First-principles data

With LDA on r²SCAN+rVV10 geometries, we obtain for a freestanding (101)-oriented tetragonal ZrO2 (P42/nmc) thin film with a thickness of 6 cation layers (planes indexed in a 3.6 Å × 3.6 Å × 5.2 Å cell, no surface passivation, 2 substitutional La (Zr site, 2nd cation layer) and 1 vacant O site per 45 Å² cell) (remark: the same calculation in r2SCAN+rVV10 missed its lab check; the doped film is only metastable; the doped film is only metastable with the dopants in the middle) a segregation energy from the film's middle (negative if favorable) of -0.367 eV per La.
Calculations on Ni(PF3)4/NiSi2(111) (Si-terminated) with optB88-vdW//rev-vdW-DF2 (remark: the same calculation in rev-vdW-DF2 missed its lab check) yield an adsorption energy (negative if bound) of -0.68 eV and a formation energy (against Ni(s), HF(g), PH3(g) and H2(g)) of -8.74 eV.
Calculations on the reaction O-H* + Hf(MeCp)2Me(OMe) → O-Hf(MeCp)2Me* + MeOH (Hf(MeCp)2Me(OMe) = methoxo(methyl)bis(methylcyclopentadienyl)hafnium) at a full inhibitor layer of butylphosphonic acid (bound by BuPO3H2 + OH* → PC4H10O3* + H2O; 3.4 per nm²) on amorphous SiO2 with 4.1×10¹⁴ OH/cm² (at a gas pressure of 10 Pa, in a 1.45 nm² simulation cell) with transition-state theory on rev-vdW-DF2//r²SCAN+rVV10 (remark: not checked against measurements; a higher saddle may lie on the way; a spectator ligand has slipped on or left its metal; an unconfirmed saddle; one patch of a glass that a learned potential made; the separated products may be too high; the slab has a lower form; with estimated vibrations) yield a log10 of the net rate per site in s⁻¹, ignoring competing reactions (150 °C) of -37.1, a log10 of the net rate per site in s⁻¹, ignoring competing reactions (250 °C) of -30.9 and a log10 of the net rate per site in s⁻¹, ignoring competing reactions (350 °C) of -26.7.
Calculations on the carbon-depositing step CHC* → CH* + C* on the (0001) face of ruthenium with harmonic transition-state theory on r²SCAN+rVV10//rev-vdW-DF2 (remark: the same calculation in rev-vdW-DF2 missed its lab check on barriers) yield a log10 of the forward rate constant in s⁻¹ (200 °C) of 1.8, a log10 of the forward rate constant in s⁻¹ (300 °C) of 3.7, a log10 of the forward rate constant in s⁻¹ (400 °C) of 5.1 and a log10 of the backward rate constant in s⁻¹ (300 °C, per site at unit coverages) of 0.0.
With r²SCAN+rVV10, we obtain for a substrate-free ZrO2 film with a thickness of 3 cation layers, cut parallel to the (001) plane of the polar Pca21 crystal (polar axis ∥ c, H2O adsorbed on both sides (2 per side per 27 Å² cell), the positive side losing 1 H⁺ per cell to the negative side) (remark: the same calculation in HSE06 missed its lab check; sensitive to the arrangement of H; the k-mesh can miss a band edge) an ionisation energy (from the bulk band edge, polarization's positive face) of 6.14 eV and an ionisation energy (from the bulk band edge, polarization's negative face) of 5.81 eV.
With transition-state theory on RPBE//r²SCAN+rVV10, we obtain for the etch step (*Si)SiCl3 → *SiCl + SiCl2(g) (SiCl2 leaving) on Si(111):H with one H per top Si (1.15 nm² slab cell) (remark: r2SCAN+rVV10 missed its lab check on barriers) a log10 of the rate constant of crossing the barrier in s⁻¹ (25 °C) of -15.5, a log10 of the rate constant of crossing the barrier in s⁻¹ (250 °C) of -3.2 and a log10 of the rate constant of crossing the barrier in s⁻¹ (600 °C) of 3.4.
With ωB97M(2)//PBE0-D3(BJ), we obtain for the gas-phase reaction Al(CH3CH(CH3)O)I2 → AlI2 + CH3CH(CH3)O (remark: not checked against measurements) a reaction enthalpy at 298 K of 467.6 kJ/mol.
Calculations on CaNi2Zn3 intermetallic (P6/mmm) (geometry optimized at the r²SCAN level) with r²SCAN + Boltzmann transport with a constant mean free path (remark: this method missed its lab check; may not be converged; so anisotropic that a polycrystal's value can lie far from the mean) yield an apparent carrier density from the size of the mean Hall coefficient at 295 K of 5.14 ×10²² cm⁻³ and a Hall mobility at 295 K per nm of mean free path of 0.986 cm²/(V s).